{"formula": "La2Si", "sg": "P-62m", "xc": "r²SCAN", "D_calc [g/cc]": 5.75, "ΔE vs. competing phases [meV atom⁻¹]": 6, "cohesive energy per atom [eV atom⁻¹]": 4.77, "DOS at EF [per eV per atom]": 0.84}
{"formula": "Ga2Ag3Te5", "sg": "Imm2, no. 44", "xc": "r²SCAN", "D_calc [g/cc]": 5.96, "ΔE vs. competing phases [meV atom⁻¹]": 30, "cohesive energy per atom [eV atom⁻¹]": 2.82, "DOS at EF [per eV per atom]": 0.37}
{"formula": "HgCu2GeTe2S2", "sg": "Fmm2, no. 42", "xc": "r²SCAN", "D_calc [g/cc]": 6.18, "ΔE vs. competing phases [meV atom⁻¹]": 81, "cohesive energy per atom [eV atom⁻¹]": 3.04}
{"formula": "InCuPdNi", "sg": "Pmmm, no. 47", "xc": "r²SCAN", "D_calc [g/cc]": 10.10, "ΔE vs. competing phases [meV atom⁻¹]": 71, "cohesive energy per atom [eV atom⁻¹]": 3.98, "DOS at EF [per eV per atom]": 0.26}